DFT results

- CuRhIrSi (F-43m): SCAN+rVV10 (remark: doubtful: the average over energy may be far from the value at the Fermi level itself, and can even change the other way) mean density of states in a window of roughly ±0.4 eV centred on EF 0.395 states/eV per atom
- SnAg2Mg (P4/mmm): TM mean density of states in a window of roughly ±0.4 eV centred on EF 0.299 states/eV per atom
- CdSiP2 chalcopyrite, Ru substituting for Cd (Ru_Cd), 1 in 8: DFT (PBEsol) substitutional energy 1.22 eV
- CuAgYLa (P4mm), Fe substituting for Cu (Fe_Cu), 1 in 8: vdW-DF2 (remark: doubtful: it includes the strain energy of another functional's geometry) substitutional energy 0.74 eV
- In3FeSc3Ge2 (P-62m): DFT-LDA calculated band gap Eg 0.00 eV
- MoTi5 (P-1), (001) surface, 19.8 Å film: WC (remark: doubtful: it includes the strain energy of another functional's geometry) E_surf 2.06 J m-2
- CoAsTe (P213), (001) surface, 11.8 Å film: DFT-LDA (remark: doubtful: it includes the strain energy of another functional's geometry) E_surf 1.07 J m-2
- Zn4Ag (C2/m), (001) surface, 16.5 Å film: DFT (PBEsol) workfunction 4.25 eV
- TiO2, (001)-oriented film, about 7 Å thick, with Hf for the outermost Ti: HSE06 hybrid DFT ionisation energy 5.50 eV
- MnCo2Sn (P4/mmm), neutral Co-on-Sn antisite, 32-atom cell: PBEsol+DMFT largest screened d-shell local moment in the paramagnetic phase 3.615 μ_B, maximum short-time (τ = 0) d-shell moment 3.752 μ_B
- AlCo2Ru (Fm-3m), (110) surface, 4.1 Å film: r2SCAN meta-GGA calculated band gap Eg 0.00 eV
- Hf2Si (I4/mcm), Ni substituting for Hf (Ni_Hf), 25% Ni: DFT (PBEsol) mean density of states in a window of roughly ±0.4 eV centred on EF 0.683 states/eV per atom